Calculated properties

1. triclinic OsCsH2Br8 (space group P-1, No. 2): r2SCAN+rVV10 ΔE to next VB (same spin) 0.00 eV
2. rhombohedral rubidium barium nickel fluoride (RbBa2Ni2F9) (space group R3m, No. 160): r2SCAN+U ΔE to next VB (same spin) 0.00 eV, splitting between the highest spin-up and highest spin-down valence states 0.04 eV
3. EuMnOS (space group P63mc): DFT (r2SCAN) ΔE to next VB (same spin) 0.00 eV
4. monoclinic K2FeC2O6 (space group C2/m, No. 12): r2SCAN+U ΔE to next VB (same spin) 1.23 eV
5. monoclinic barium zirconium vanadium oxide (Ba3ZrV2O9) (space group C2, No. 5): r2SCAN+U ΔE to next VB (same spin) 0.00 eV
6. monoclinic MgMn2P2O8 (space group C2/c, No. 15): r2SCAN+U ΔE to next VB (same spin) 0.00 eV
7. trigonal yttrium chromium protactinium oxide (YCrPaO6) (space group P312, No. 149): DFT (r2SCAN) ΔE to next VB (same spin) 0.05 eV
8. MnCrSb2O8 (space group Cmmm): r2SCAN+U ΔE to next VB (same spin) 0.37 eV
9. Rb2MnGeBr6 (space group Fm-3m): r2SCAN+U+rVV10 ΔE to next VB (same spin) 0.35 eV
10. orthorhombic gadolinium terbium silver telluride (GdTbAg2Te4) (space group Cmm2, No. 35): r2SCAN+rVV10 ΔE to next VB (same spin) 0.16 eV
11. monoclinic RuBrCl3 (space group C2/m, No. 12): r2SCAN+rVV10 ΔE to next VB (same spin) 0.00 eV
12. monoclinic sodium gallium chromium oxide (Na3GaCr2O6) (space group C2/m, No. 12): r2SCAN+U ΔE to next VB (same spin) 0.01 eV
13. tetragonal ScNiTeO6 (space group P42nm, No. 102): r2SCAN+U ΔE to next VB (same spin) 0.23 eV
14. NbSeS (space group P63mc): r2SCAN+rVV10 ΔE to next VB (same spin) 0.00 eV
15. SrMnInCl5 (space group C2/c): r2SCAN+U+rVV10 ΔE to next VB (same spin) 0.11 eV
16. cubic francium thallium iron fluoride (Fr2TlFeF6) (space group Fm-3m, No. 225): r2SCAN+U ΔE to next VB (same spin) 0.44 eV